Calculated properties

Ta3SbO10 [Pm]; PBE; mean Sb-site bond distance (CN = 5): 1.977 Å